Computed values

| Formula | Space group | Functional | Frequency of the lowest Γ-point optical mode (negative values denote imaginary frequencies) [cm^-1] |
|---|---|---|---|
| Cs2HgGeCl6 | Amm2, #38 | PET-OMAD-S (machine-learned potential) | 34.55 |
| Pb2PdHgO4 | P4/mmm, #123 | SevenNet-0 (machine-learned potential) | -116.5 |
| YGaAl2O6 | R32, #155 | MACE-MPA-0 (machine-learned potential) | -170.6 |
| Au2CuIn | P3m1, #156 | SevenNet-l3i5 (machine-learned potential) | 45.17 |